{"compound": "PtLi8O6", "space_group": "R-3", "system": "at p = 2.5 GPa", "method": "HSE06@PBE", "computed electronic band gap [eV]": 4.0}